First-principles data

Task: estimate the RPBE//rev-vdW-DF2 result for MoCl2* → MoCl* + Cl* on Mo(321).
Answer: reaction barrier measured from the adsorbed reactant 0.14 eV

Q: What does RPBE//rev-vdW-DF2 give for the reaction NO* → N* + O* on Ir(111)?
A: The reaction barrier measured from the adsorbed reactant is 1.33 eV.

Task: estimate the optB88-vdW//rev-vdW-DF2 result for the reaction Rh(cyclo[CCH2CH2CHCHCH2CH2CH])(Cp)* → Rh(Cp)* + cyclo[CCH2CH2CHCHCH2CH2CH]* on Rh(211) (remark: the same calculation in rev-vdW-DF2 missed its lab check; the barrier may be far too high, as the path may not begin at the reactant's lowest pose; only an estimate, as no saddle converged).
Answer: reaction barrier measured from the adsorbed reactant 1.39 eV

Q: What does r²SCAN+rVV10//rev-vdW-DF2 give for the surface reaction CpH(ads) → Cp(ads) + H(ads) on HfN(100) with Hf/N termination (remark: the same calculation in rev-vdW-DF2 missed its lab check; the program warned about an electronic state)?
A: The reaction barrier measured from the adsorbed reactant is 0.90 eV and the saddle-point energy with respect to the gaseous reactant is -1.36 eV.